Computed values

At the PBEsol level, a neutral missing nitrogen atom in Mg2Zr4CN (space group P-3m1) (32-atom supercell) shows a density of states within about 0.4 eV of the Fermi energy of 0.711 states/eV per atom.

At the HISS level, the (001) surface of Pd4Ag (space group Immm) (13.8-Å-thick slab) shows a theoretical electronic band gap of 0.00 eV.

At the PBEsol level, La2RuFeSi4 (space group Amm2) shows a density of states within about 0.2 eV of the Fermi energy of 0.565 states/eV per atom, a G_Hill of 75.21 GPa, an E_Hill of 186.8 GPa, a Voigt-Reuss-Hill Poisson ratio ν_VRH of 0.242, a speed of sound (longitudinal, polycrystalline) of 5.938 km s⁻¹ and a vt (polycrystal) of 3.464 km s⁻¹.

According to PBEsol, Zn8S6TeSe (space group Pm) has a hole effective mass mh* harmonically averaged over directions of 0.306 m_e, a median optical transition energy E_med of 5.662 eV and an E_mix (ref. Zn4S3Te and Zn4S3Se, both R3m) of 1.152 meV/atom.

According to HSE03, Co2Pt (space group Pnma) has a theoretical electronic band gap of 0.00 eV.

At the r2SCAN level, Ga substituting for Sn (site 2 of 4) in La3Ru2Sn7 (space group P2/m) (1 in 14) shows a lattice parameter a of 4.694 angstrom, a b-axis length of 4.713 angstrom, a lattice parameter c of 14.11 angstrom, an average distance from the dopant site to its nearest neighbor of 2.412 angstrom and a change in average atomic volume of -1.132 %.

At the PBEsol+DMFT level, a 2D sheet of V2S (space group P4/nmm) (1L) shows a theoretical electronic band gap of 0.00 eV.

According to r2SCAN+rVV10, Y21Se12Cl2 (space group P1) (short dopant–dopant distance) has a density of states within about 0.4 eV of the Fermi energy of 0.662 states/eV per atom and a pair interaction energy E_int (negative values indicate attraction) of 0.070 eV.

At the r2SCAN level, the (100) surface of CaMgCu (space group P4/nmm) (16.9-Å-thick slab) shows an E_surf of 0.82 J/m2.

According to MS1, Mg3SeS2 (space group Pm) has a me* of 0.27 m_e.

At the AM05 level, a ruthenium dopant on a silver site in AgBC4N4 (space group P-43m) (site fraction 1/4) shows a net μ_spin per cell of 3 μB and a maximum site-projected spin moment of 2.232 μB.

According to r2SCAN, a cobalt dopant on a silicon site (site 2 of 2) in YSi3 (space group I4/mmm) (site fraction 1/24) has a lattice parameter a of 7.209 angstrom, a lattice parameter c of 10.76 angstrom, a mean dopant–neighbour distance over the 5 closest atoms of 2.355 angstrom and a change in average atomic volume of -0.967 %.